Compound & Space group & System & Method & Remark & Result \\
\hline
wurtzite ZnO with 33.3% Mg on the cation sublattice & - & single-domain (0001) epitaxial film, -2% biaxial strain, alloy modeled by one Zn32Mg16O48 SQS & PBEsol & not checked against measurements & piezoelectric tensor element e33 1.10 C/m2; piezoelectric tensor element e31 -0.73 C/m2; piezoelectric tensor element e15 -0.56 C/m2; effective e31 of a clamped film -1.25 C/m2 \\
MoZn7 & Fm-3m & after r2SCAN structural relaxation & PBEsol & - & ballistic conductance per unit area across the (001) plane 0.442 ×10¹⁵ S/m²; ballistic conductance per unit area across the (110) plane 0.423 ×10¹⁵ S/m²; ballistic conductance per unit area across the (111) plane 0.417 ×10¹⁵ S/m² \\
ligand dissociation step *Al(N(CH3)2)3 → *Al(N(CH3)2)2 + *N(CH3)2 over the Al–Ni-terminated NiAl (110) facet & - & - & r²SCAN+rVV10//rev-vdW-DF2 & this method puts whole depositions too far uphill & ΔE_rxn (species adsorbed separately) 0.35 eV \\
c-boron nitride & - & N on the B site (NB), lowest-energy configuration for each charge state & r2SCAN & not checked against measurements & principal value of the isotropic elastic dipole tensor, P, for q = +2 and E_F = E_VBM (positive = expansive) 0.7 eV \\
β-Ga2O3 & C2/m & W on Ga's site, on the 4i site with 6 O neighbours at a mean 2.00 Å, with chemical potentials relative to the elements of 0 eV for W and 0 eV for Ga & r²SCAN with HSE06 band edges & an unsure finite-size correction; not checked against measurements & energy of formation for net charge +3 with the electron chemical potential at the VBM -6.34 eV \\
atomic Cl adsorbed on a free monolayer of MoS2, with one top S in 16 missing & - & 0.72/nm² coverage & r²SCAN+rVV10 & not checked against measurements & electronic adsorption energy ΔE_ads, exothermic negative -3.29 eV; E_ad referenced to 0.5 Cl2 -1.98 eV \\
substrate-free 1L 1T-HfS2 containing an intralayer C interstitial & - & - & r²SCAN+rVV10 & a further charge may be stable & preferred charge state when the Fermi level lies at the middle of the band gap 0.00 e \\
polar o-Hf0.5Zr0.5O2 with 6.25% of the cations replaced by Mn and 3.12% of the O sites left vacant as compensation & - & no applied stress, Hf15Zr15Mn2O62 quasirandom supercell (one configuration), homogeneous reversal via polar-spacer layer interchange & PBEsol & not checked against measurements & ferroelectric switching barrier 58.2 meV per formula unit; energy difference between the reversed and initial states at fixed dopant positions 39.2 meV per formula unit; spontaneous polarization P_s (half the switched charge along c) 48.5 μC cm⁻² \\
4H-SiC & P63mc & N on C's site next to a vacancy of Si, 4H polytype, charge 0, spin 3/2, on the hexagonal site of C and the quasi-cubic site of Si, about Cs symmetry, nucleus: Si with 4 C at 1.84 to 1.89 Å, 1.84 Å from the atom with the most spin, mean of 2 alike & HSE06 & a state with opposed spins is lower; not HSE06's ground state; the isotropic part lacks core polarization & eigenvalue of A(²⁹Si) closest to zero 11.4 MHz; median-magnitude eigenvalue of A(²⁹Si) 11.5 MHz; largest-magnitude principal value of the ²⁹Si hyperfine tensor 11.8 MHz \\
homogeneous gas reaction MoO2Cl2 + Si2H6 → Mo(SiH3O)2Cl2 (addition route) & - & - & PW6B95-D3(BJ)//ωB97X-D3(BJ) & not checked against measurements & molar reaction enthalpy Δ_rH at T = 298 K -170.4 kJ mol⁻¹ \\
alpha-quartz SiO2 & P3221 & Sn on Si's site next to interstitial F, charge 0, spin 1/2, about C1 symmetry, nucleus: Si with 4 O at 1.59 to 1.68 Å, 1.68 Å from the atom with the most spin & DD-PBE0 on HSE06 geometries & HSE06, which gave the structure, may spread the hole too far; the isotropic part lacks core polarization & ²⁹Si isotropic hyperfine coupling constant 27.0 MHz; axial component b of the ²⁹Si hyperfine tensor (A∥ = a + 2b) -0.54 MHz \\
adsorbed SiO on W(110) & - & - & rev-vdW-DF2 & - & shortest O–W bond length between adsorbate and surface 2.13 Å; shortest Si–W bond length between adsorbate and surface 2.50 Å; O–Si bond length in the adsorbate 1.77 Å \\
a rearranged form of fluorinated rutile TiO2(110), with terminal F and bridging F, after replacing 1.7 O per nm² by 2 F each & - & 1.15 nm² cell & RPBE//r²SCAN+rVV10 & a rebuilt layer, which a real surface needn't reach; sensitive to the slab's thickness & vacuum level shift relative to the unmodified surface, referenced to the electrostatic potential deep in the slab 0.00 eV \\
amorphous Al2O3 with 7.2 OH per nm² & - & H2 adsorbed on a full inhibitor layer of trichloro(propyl)silane (bound by Si(nPr)Cl3 + H* → SiC3H7Cl2* + HCl; 2.7 per nm²), 1.11 nm² cell & transition-state theory on rev-vdW-DF2//r²SCAN+rVV10 & r2SCAN+rVV10 missed its lab check on layers' densities and losses; one patch of a glass that a learned potential made; the slab has a lower form & Arrhenius activation energy of molecular desorption at 250 °C 0.03 eV; log10 of the molecular desorption rate constant in s⁻¹ at 150 °C 12.3; log10 of the molecular desorption rate constant in s⁻¹ at 250 °C 12.4; log10 of the molecular desorption rate constant in s⁻¹ at 350 °C 12.4; log10 of the molecular desorption rate constant in s⁻¹ at 450 °C 12.4 \\
entrance-channel complex of the gas-phase In(CH3)3 + AlH(CH3)2 → InH(CH3)2 + Al(CH3)3 exchange reaction & - & singlet state & r²SCAN-D4//ωB97X-D3(BJ) & not checked against measurements & ΔH_298 with respect to the isolated reactants -70.2 kJ mol⁻¹ \\
zinc-blende ZnS & F-43m & interstitial O, in the lowest form on its migration path & PBEsol & not checked against measurements & algebraically smallest eigenvalue of P_ij, the elastic dipole tensor, in the 0 charge state (positive if the crystal expands) 2.8 eV; intermediate principal elastic dipole component, charge 0 (sign convention: positive = expansive) 3.2 eV; maximum eigenvalue of the elastic dipole tensor P_ij for q = 0 (positive = expansive) 10.8 eV \\
a single Rh adatom at a close-packed step of Mo(110) & - & - & r²SCAN+rVV10 & the slab's magnetism may be an artefact & step-foot site energy referenced to the terrace -0.293 eV \\
HCHO adsorbed on Mo/N-terminated β-Mo2N(001) & - & - & RPBE//rev-vdW-DF2 & the same calculation in rev-vdW-DF2 missed its lab check & adsorbate binding energy (negative = attractive) -1.36 eV; formation energy E_f with respect to gaseous CH4, H2O and H2 1.00 eV \\
interstitial H in amorphous In-Ga-Zn oxide (In:Ga:Zn = 3:1:1) & - & 168-atom sample no. 8, Fermi level at the conduction band minimum, against ½H2 & HISS & a learned potential made the glass; not checked against measurements; the trap may ionise in a larger cell & ΔE_f of OH adjacent to two trapped electrons at its lowest-energy site (q = -1) 0.08 eV \\
gas-phase ion-pair formation e⁻ + Ru(chd)(CO)2 → Ru(CO)2⁻ + chd⁺ + e⁻ & - & chd: 1,3-cyclohexadiene & ωB97M-V//ωB97X-D3(BJ) & not checked against measurements & thermochemical threshold at 0 K 9.44 eV \\
Si at the (11-23)[1-100] symmetric tilt grain boundary of hcp Ru & - & solute swapped for a Ru atom 2.0 Å from the plane of the boundary, one per 0.83 nm² of boundary area & r2SCAN & this method missed its lab check & ΔE_seg (bulk Ru substitutional reference, negative = exothermic segregation) -0.42 eV \\
H/O/TiN(111) with a full O layer on the next-layer N sites and an H:O ratio of 1:3, H sitting on O & - & reaction O-H* + Mo(cht)(CO)3 → O-Mo(CO)3(cht·H)* (Mo(cht)(CO)3 = tricarbonyl(cycloheptatriene)molybdenum), lateral cell area 0.93 nm², under 10 Pa of gas & transition-state theory on rev-vdW-DF2//r²SCAN+rVV10 & this method missed its lab check on sticking probabilities; a higher saddle may lie on the way; a lower path may exist; a structure isn't fully relaxed; crowded by its periodic images; the product can fall back, so it assumes a further step that takes 1 s; with estimated vibrations & base-10 logarithm of the per-site net rate in s⁻¹ at 150 °C, assuming no competing reactions -9.0; base-10 logarithm of the per-site net rate in s⁻¹ at 250 °C, assuming no competing reactions -9.9; base-10 logarithm of the per-site net rate in s⁻¹ at 350 °C, assuming no competing reactions -10.6; base-10 logarithm of the per-site net rate in s⁻¹ at 450 °C, assuming no competing reactions -11.1 \\
non-crystalline InGaZnO4 formed by cooling at 270 kelvin per picosecond & - & In atom (bonded to 4 O; to 5 O without the defect; 3.81 Å from the defect) at an O vacancy holding two H (charge 0; as two H on metals; the missing O was bonded to 2 Ga and 1 Zn; nearest metals Zn at 1.8 Å, Ga at 2.0 Å, Ga at 2.2 Å, In at 3.6 Å and Zn at 3.7 Å) & r2SCAN & such values missed their lab check, which had only other elements; a learned potential made the glass; includes a lasting rearrangement of the glass & C_Q(¹¹⁵In) -311 MHz; electric field gradient asymmetry parameter 0.45 \\
Cl dopant at the coincident-lattice interphase boundary between Rh(111) and body-centred cubic Ta(110) & - & areal solute density 1/0.75 nm⁻², commensurate 6:5 surface cells, θ = 19.5°, ε(Ta) = -0.4%, -2.4% & r2SCAN & not checked against measurements; an idealized interface, with no sites tried inside the Ta & ΔE_seg for the most stable segregation site, bulk Rh substitutional reference (negative = attractive) -0.82 eV \\
the reaction H2* → 2 H* on Ir(111) precovered with 5.8 CO per nm² & - & 1.03 nm² cell & optB88-vdW//rev-vdW-DF2 & not checked against measurements & ΔE_rxn (species adsorbed separately) -0.66 eV \\
gas-phase dissociative ionization e⁻ + SiH(vinyl) → SiH + C2H3⁺ + 2 e⁻ & - & - & r²SCAN-D4//ωB97X-D3(BJ) & not checked against measurements & thermochemical threshold at 0 K 12.13 eV \\
gas-phase dissociative ionization e⁻ + EtC≡CEt → CH3CH2CCCH2⁺ + CH3 + 2 e⁻ & - & parent molecule: 3-hexyne & PBE0-D3(BJ)//ωB97X-D3(BJ) & - & thermochemical threshold at 0 K 10.90 eV \\
gas-phase dissociation SiF3(SMe) → SiF2(SMe) + F & - & - & r²SCAN-D4//ωB97X-D3(BJ) & not checked against measurements & bond cleavage energy at 0 K 6.69 eV \\
Si(001)-2×1 with adsorbed H on all spectator sites & - & band of the Ge-Si stretch of SiH3 bonded to Ge (mixed with the motion of the slab's own bonds; one mode per cell) at the reacting site after the step Si2H6(g) → SiH3* + SiH3* (at the two atoms of one dimer (bare Si and bare Ge)), cell area 2.4 nm² & rev-vdW-DF2 & not checked against measurements; the product may have lower forms & I_IR per cell (E ⊥ surface) 0.0 km/mol \\
SiHN(CH3)2 on the Si-terminated IrSi(011) surface (axes b < a < c) & - & - & rev-vdW-DF2 & - & net Bader charge of the adsorbate 0.52 e; ΔΦ_ads at an area of 1.57 nm² per adsorbate -0.69 eV; upper end of the adsorbate's harmonic vibrational spectrum 3018 cm⁻¹ \\
gaseous AlCl2(NC4H8)⁻ & - & doublet, anion of: dichloro(pyrrolidino)aluminium & ωB97X-D3(BJ) & - & energy of zero-point vibrations 3.319 eV \\
wurtzite CoO(0001) with 5.7 bridging OH per nm² (a model of cobalt's native oxide) & - & reaction [C2H3O2]* + MoCl5 → Cl* + [C2H3O2]MoCl4* at a full inhibitor layer of acetic acid (bound by AcOH + OH* → C2H3O2* + H2O; 5.7 per nm²), less one molecule per cell,, 1.40 nm² cell & r²SCAN+rVV10 & not checked against measurements; from a constrained structure, not a true saddle; its electronic state is in doubt & ΔE_TS (vs. separated reactants) -1.06 eV; activation energy E_a referenced to the adsorbed state 0.43 eV \\